DFT results

Task: estimate the RPBE on rescaled r²SCAN geometries result for fluorine trapped by the titanium vacancy in pentatitanium trisilicide (space group P6$_{3}$/mcm, hexagonal) (the lowest of the inequivalent Ti sites, F next to 5 Ti) (remark: not checked against measurements; includes the vacancy's move to another kind of site; a site further from the vacancy may bind it more).
Answer: vacancy trapping energy of interstitial fluorine neglecting zero-point energy (positive when trapping is favorable) -0.04 eV and E$_{b}$(F–vacancy) for interstitial F (positive = bound, incl. r²SCAN ZPE) -0.04 eV